DFT results

r2SCAN+U predicts that SrGeMoO5 (C2/c, monoclinic) has a largest local spin moment inside an integration sphere of 1.08 μB and an energy of the most stable non-altermagnetic spin configuration with respect to the most stable altermagnetic one of -116 meV per magnetic atom.
r2SCAN+U+rVV10 predicts that SnFe2I8 (C2/m, monoclinic) has a largest local spin moment inside an integration sphere of 3.79 μB.